First-principles data

gaseous ZnCl(Me-amd), name: chloro(N,N'-dimethylacetamidinato)zinc by G0W0@ωB97X-D3(BJ)//ωB97X-D3(BJ) (remark: not checked against measurements) => BE of occupied level 20 (levels counted from the highest, degeneracies grouped) 21.5 eV, BE of occupied level 21 (levels counted from the highest, degeneracies grouped) 23.3 eV, BE of occupied level 22 (levels counted from the highest, degeneracies grouped) 23.6 eV, BE of occupied level 23 (levels counted from the highest, degeneracies grouped) 24.1 eV, BE of occupied level 24 (levels counted from the highest, degeneracies grouped) 26.8 eV, BE of occupied level 25 (levels counted from the highest, degeneracies grouped) 29.5 eV
gaseous Sb(NMe2)3, name: tris(dimethylamido)antimony by G0W0@ωB97X-D3(BJ)//ωB97X-D3(BJ) (remark: not checked against measurements) => BE of occupied level 20 (levels counted from the highest, degeneracies grouped) 27.2 eV
gaseous GaF3(py), name: trifluoro(pyridine)gallium by G0W0@ωB97X-D3(BJ)//ωB97X-D3(BJ) (remark: not checked against measurements) => BE of occupied level 20 (levels counted from the highest, degeneracies grouped) 31.0 eV, BE of occupied level 21 (levels counted from the highest, degeneracies grouped) 34.9 eV